First-principles data

According to revPBE, a (111)-oriented surface of Si (18.8 Å slab, dangling bonds saturated with H) has an electron affinity of 3.81 eV.